Calculated properties

Compound; System; Theory; Remark; Result
amorphous multicomponent oxide with In, Ga and Zn cations in a mole ratio of 1:4:1; O atom (bonded to 1 In and 2 Ga at 1.86 to 2.09 Å), melt-quench model no. 2, without defects; r²SCAN with semicore states; "such values missed their lab check; a learned potential made the glass"; quadrupole coupling C_Q of ¹⁷O 5.13 MHz
amorphous multicomponent oxide with In, Ga and Zn cations in a mole ratio of 10:1:1; "O atom (bonded to 3 In and 1 Ga; 2.97 Å from the defect) at an O vacancy (charge 0; the missing O was bonded to 4 In; nearest metals In at 1.7 Å, In at 2.3 Å, In at 2.6 Å, In at 2.7 Å and Ga at 3.4 Å)"; r2SCAN; "such values missed their lab check; a learned potential made the glass; it may ionize in a larger cell"; "quadrupole coupling C_Q of ¹⁷O 1.23 MHz; field-gradient asymmetry η 0.40"
amorphous InGaZnO4; "O atom (bonded to 3 In and 1 Zn; 3.35 Å from the defect) at interstitial H (charge -1; as a hydroxyl; nearest metals Ga at 2.4 Å, In at 2.6 Å, Ga at 2.7 Å, Zn at 2.8 Å and In at 3.3 Å)"; HSE06 on r²SCAN geometries; "such values missed their lab check; a learned potential made the glass; it may ionize in a larger cell; metals trap two of the electrons, and in HSE06 such forms are almost never as stable as charge +1"; quadrupole coupling C_Q of ¹⁷O 3.91 MHz
amorphous multicomponent oxide with In, Ga and Zn cations in a mole ratio of 1:3:2; "O atom (bonded to 2 Ga and 1 Zn; 3.06 Å from the defect) at an O vacancy holding one H (charge +1; as H on metal; the missing O was bonded to 2 Ga and 1 Zn; nearest metals Ga at 1.7 Å, Zn at 1.9 Å, Ga at 2.1 Å, Ga at 2.9 Å and In at 3.5 Å)"; LAK on r²SCAN geometries; "such values missed their lab check; a learned potential made the glass"; quadrupole coupling C_Q of ¹⁷O 5.41 MHz
In-Ga-O in the amorphous phase (In:Ga at. ratio 1:5); "O atom (bonded to 2 In and 2 Ga; 3.20 Å from the defect) at interstitial H (charge -1; as H on metal; nearest metals Ga at 1.7 Å, In at 2.0 Å, Ga at 3.1 Å, Ga at 3.2 Å and Ga at 3.2 Å)"; LAK on r²SCAN geometries; "such values missed their lab check; a learned potential made the glass; usually not the lowest form at this charge; includes a lasting rearrangement of the glass"; quadrupole coupling C_Q of ¹⁷O -4.04 MHz
amorphous multicomponent oxide with In, Ga and Zn cations in a mole ratio of 1:2:1; "O atom (bonded to 1 In and 2 Ga; 3.49 Å from the defect) at interstitial H (charge +1; as a hydroxyl; nearest metals Zn at 2.4 Å, Zn at 2.5 Å, Zn at 2.7 Å, Ga at 3.1 Å and Ga at 3.1 Å)"; r2SCAN; "such values missed their lab check; a learned potential made the glass; the sign means little, as η is near 1"; "quadrupole coupling C_Q of ¹⁷O 3.12 MHz; field-gradient asymmetry η 0.98"
amorphous In-Zn oxide (In:Zn = 5:1); "O atom (bonded to 4 In; 3.15 Å from the defect) at an O vacancy (charge 0; the missing O was bonded to 4 In; nearest metals In at 2.1 Å, In at 2.2 Å, In at 2.6 Å, In at 2.7 Å and Zn at 3.3 Å)"; r2SCAN; "such values missed their lab check; a learned potential made the glass; the structure isn't a minimum in HSE06"; "quadrupole coupling C_Q of ¹⁷O 2.54 MHz; field-gradient asymmetry η 0.70"
amorphous multicomponent oxide with In, Ga and Zn cations in a mole ratio of 2:1:1; "O atom (bonded to 2 In and 2 Zn; 2.66 Å from the defect) at an O vacancy holding one H (charge +1; as H on metal; the missing O was bonded to 3 In and 1 Zn; nearest metals Zn at 1.9 Å, In at 2.2 Å, In at 2.4 Å, In at 2.6 Å and In at 3.5 Å)"; r2SCAN; "such values missed their lab check; a learned potential made the glass"; "quadrupole coupling C_Q of ¹⁷O -1.17 MHz; field-gradient asymmetry η 0.51"
amorphous multicomponent oxide with In, Ga and Zn cations in a mole ratio of 1:1:4; O atom (bonded to 1 Ga and 3 Zn at 1.85 to 2.07 Å), melt-quench model no. 1, without defects; r2SCAN; "such values missed their lab check; a learned potential made the glass"; "quadrupole coupling C_Q of ¹⁷O -2.42 MHz; field-gradient asymmetry η 0.09"
amorphous multicomponent oxide with In, Ga and Zn cations in a mole ratio of 4:1:1; "O atom (bonded to 4 In; 3.52 Å from the defect) at an O vacancy (charge +2; the missing O was bonded to 3 In and 1 Zn; nearest metals In at 2.4 Å, In at 2.6 Å, Zn at 2.6 Å, In at 2.7 Å and In at 3.3 Å)"; r2SCAN; "such values missed their lab check; a learned potential made the glass"; "quadrupole coupling C_Q of ¹⁷O -2.41 MHz; field-gradient asymmetry η 0.89"
amorphous multicomponent oxide with In, Ga and Zn cations in a mole ratio of 5:1:3; "O atom (bonded to 2 In and 2 Zn; 3.21 Å from the defect) (the higher in coupling of 2 such) at an O vacancy holding one H (charge +1; as H on metal; the missing O was bonded to 3 In and 1 Zn; nearest metals Zn at 1.8 Å, In at 2.2 Å, In at 2.3 Å, In at 2.5 Å and In at 3.6 Å)"; LAK on r²SCAN geometries; "such values missed their lab check; a learned potential made the glass"; quadrupole coupling C_Q of ¹⁷O 3.33 MHz
amorphous In-Zn oxide (In:Zn = 1:3); "O atom (bonded to 2 In and 2 Zn; 3.87 Å from the defect) at an O vacancy holding one H (charge -1; as H on metal; the missing O was bonded to 1 In and 3 Zn; nearest metals Zn at 2.0 Å, Zn at 2.1 Å, Zn at 2.4 Å, In at 2.5 Å and Zn at 3.1 Å)"; HSE06 on r²SCAN geometries; "such values missed their lab check; a learned potential made the glass; it may ionize in a larger cell; metals trap two of the electrons, and in HSE06 such forms are almost never as stable as charge +1; includes a lasting rearrangement of the glass"; quadrupole coupling C_Q of ¹⁷O 3.69 MHz
amorphous multicomponent oxide with In, Ga and Zn cations in a mole ratio of 4:2:3; "O atom (bonded to 2 In, 1 Ga and 1 Zn; 2.88 Å from the defect) at an O vacancy holding one H (charge +1; as H on metal; the missing O was bonded to 1 In, 1 Ga and 1 Zn; nearest metals Ga at 1.8 Å, In at 2.1 Å, Zn at 2.4 Å, In at 3.2 Å and Zn at 3.3 Å)"; HSE06 on r²SCAN geometries; "such values missed their lab check; a learned potential made the glass"; quadrupole coupling C_Q of ¹⁷O 2.64 MHz
amorphous multicomponent oxide with In, Ga and Zn cations in a mole ratio of 2:2:1; "O atom (bonded to 1 In and 2 Ga; 3.61 Å from the defect) at interstitial H (charge -1; as H on metal; nearest metals Ga at 1.7 Å, Zn at 1.7 Å, In at 3.0 Å, Ga at 3.0 Å and In at 3.2 Å)"; HSE06 on r²SCAN geometries; "such values missed their lab check; a learned potential made the glass; usually not the lowest form at this charge; includes a lasting rearrangement of the glass; the sign means little, as η is near 1"; quadrupole coupling C_Q of ¹⁷O 3.45 MHz
amorphous In-Zn oxide (In:Zn = 1:2); O atom (bonded to 2 In and 2 Zn at 1.97 to 2.20 Å) (the lower in coupling of 2 such), defect-free, quenched sample 1; r²SCAN with semicore states; "such values missed their lab check; a learned potential made the glass"; quadrupole coupling C_Q of ¹⁷O 1.27 MHz
amorphous multicomponent oxide with In, Ga and Zn cations in a mole ratio of 1:1:2; "O atom (bonded to 3 In and 1 Zn; to 2 In and 2 Zn without the defect; 2.75 Å from the defect) at interstitial H (charge -1; as H on metal; nearest metals In at 1.8 Å, In at 2.0 Å, In at 2.9 Å, Zn at 3.0 Å and Zn at 3.0 Å)"; HSE06 on r²SCAN geometries; "such values missed their lab check; a learned potential made the glass; usually not the lowest form at this charge; includes a lasting rearrangement of the glass"; quadrupole coupling C_Q of ¹⁷O -3.05 MHz